First-principles data

Compound & Space group & Case & Method & Remark & Result \\
\hline
Sn2Pb5Si & R3m & - & DFT (PBEsol) & - & density of states within about 0.4 eV of the Fermi level 0.251 states/eV per atom; highest zone-centre vibration of the computed cell 263.3 cm⁻¹ \\
Ba2SrZn & Cmm2 & - & r2SCAN meta-GGA & - & density of states within about 0.4 eV of the Fermi level 1.126 states/eV per atom \\
B2 VRu & - & - & r²SCAN+SOC & - & density of states within about 0.4 eV of the Fermi level 1.568 states/eV per atom \\
monoclinic Sr6Ir3Zn2Cd & Cm, #8 & - & r2SCAN meta-GGA & - & density of states within about 0.4 eV of the Fermi level 0.572 states/eV per atom; shear modulus (Hill average) 9.40 GPa; Young's modulus (Hill average) 25.13 GPa; highest zone-centre vibration of the computed cell 210.7 cm⁻¹; Poisson's ratio (Hill average) 0.337; longitudinal speed of sound in a polycrystal 2.633 km/s \\
monoclinic MgCdRh2Ge & Cm, #8 & - & WC & - & density of states within about 0.4 eV of the Fermi level 0.428 states/eV per atom \\
hexagonal LaPt3Al2 & P6/mmm, #191 & - & rSCAN & doubtful & density of states within about 0.4 eV of the Fermi level 0.405 states/eV per atom \\
4Ha-tantalum diselenide & - & biaxial ε∥ = -3%, (0001) plane & r²SCAN+D3(BJ) & - & density of states within about 0.4 eV of the Fermi level 0.612 states/eV per atom; energy relative to the unstrained cell 29.38 meV/atom; mean in-plane stress, positive in tension -7.423 GPa \\
tetragonal NbMoV4 & I-4m2, #119 & - & MS-PBEl & - & density of states within about 0.4 eV of the Fermi level 0.831 states/eV per atom; energy of mixing from NbV2 and MoV2 in the Fd-3m structure -29.05 meV/atom \\
tetragonal Zr6CN5 & P4/mmm, #123 & - & r2SCAN meta-GGA & - & density of states within about 0.4 eV of the Fermi level 0.289 states/eV per atom \\
monoclinic ordered YHf0.75Zr0.25Sb & C2/m, #12 & - & HSE06 hybrid DFT & - & density of states within about 0.4 eV of the Fermi level 0.750 states/eV per atom \\
orthorhombic Ta4NbV2 & Cmmm, #65 & - & LDA+SOC & - & density of states within about 0.4 eV of the Fermi level 1.058 states/eV per atom \\
triclinic ordered Ta0.5Nb0.5Mo4 & P-1, #2 & - & BEEF-vdW & - & density of states within about 0.4 eV of the Fermi level 0.544 states/eV per atom; energy of mixing from TaMo4 and NbMo4 in the I4/m structure 0.042 meV/atom \\
InGa2PSb2 & Cm & - & DFT (PBEsol) & - & density of states within about 0.4 eV of the Fermi level 0.107 states/eV per atom \\
monoclinic ordered In2.5Ga0.5PBi2 & C2, #5 & - & rVV10 & - & density of states within about 0.4 eV of the Fermi level 0.128 states/eV per atom \\
tetragonal Nb2CoRh5 & I4/mmm, #139 & - & DFT (PBEsol) & - & density of states within about 0.4 eV of the Fermi level 0.715 states/eV per atom; shear modulus (Hill average) 162.4 GPa; Young's modulus (Hill average) 407.9 GPa; highest zone-centre vibration of the computed cell 267.2 cm⁻¹; energy of mixing from NbRh3 and NbCo3 in the Pm-3m structure 20.33 meV/atom; Poisson's ratio (Hill average) 0.256 \\
orthorhombic CdPbGeO4 & Pmc21, #26 & - & DFT-LDA & - & density of states within about 0.4 eV of the Fermi level 0.132 states/eV per atom \\
LaCo4Al & Cmmm & - & HSE06 hybrid DFT & - & density of states within about 0.4 eV of the Fermi level 0.350 states/eV per atom; spin polarisation near the Fermi level 10.26 %; largest spin moment on one atom 2.157 μB \\
Y6C3Se2S & C2/m & at 4.5 GPa & DFT-LDA & - & density of states within about 0.4 eV of the Fermi level 0.156 states/eV per atom \\
orthorhombic Rh2InSn3 & Fmm2, #42 & - & r2SCAN meta-GGA & - & density of states within about 0.4 eV of the Fermi level 0.422 states/eV per atom; shear modulus (Hill average) 53.53 GPa; Young's modulus (Hill average) 139.9 GPa; highest zone-centre vibration of the computed cell 224.7 cm⁻¹; Poisson's ratio (Hill average) 0.307; longitudinal speed of sound in a polycrystal 4.491 km/s \\
orthorhombic Fe4Co2Al3Si3 & Imm2, #44 & - & DFT-LDA & - & density of states within about 0.4 eV of the Fermi level 0.363 states/eV per atom \\
LaPd2Pt2Ag & Imm2 & - & DFT-LDA & - & density of states within about 0.4 eV of the Fermi level 0.646 states/eV per atom \\
tetragonal CdPbGe2P4 & I-4, #82 & - & HSE06 hybrid DFT & - & density of states within about 0.4 eV of the Fermi level 0.078 states/eV per atom; highest zone-centre vibration of the computed cell 377.0 cm⁻¹ \\
orthorhombic Nb2TaTiSi2 & Immm, #71 & - & r2SCAN meta-GGA & - & density of states within about 0.4 eV of the Fermi level 0.512 states/eV per atom; highest zone-centre vibration of the computed cell 411.9 cm⁻¹ \\
triclinic ordered Ag2PbSTe1.5Se0.5 & P1, #1 & - & DFT-LDA & - & density of states within about 0.4 eV of the Fermi level 0.496 states/eV per atom \\